DFT results

- unsupported 6-cation-layer HfO2 (101) slab cleaved from the tetragonal P42/nmc phase, indexed on a 3.6 × 3.6 × 5.2 Å cell, bare, doped with 1 Nb for Hf and 1 N for O per 45 Å² cell, dopants in the second cation layer: one-shot HSE06 on r2SCAN+rVV10 orbitals and geometries (remark: the same calculation in r2SCAN+rVV10 missed its lab check; the doped film is only metastable; the doped film is only metastable with the dopants in the middle) segregation energy from the film's middle (negative if favorable) -0.185 eV per Nb